Calculations on Ge₅Si₂C (P3m1, no. 156) (+1.5% uniaxial strain along [11-20]) with PBEsol yield a volume of 19.4 Å³/atom.
Calculations on MgLuScIn (F-43m) with r2SCAN+rVV10 yield an energy of formation of -0.35 eV/atom.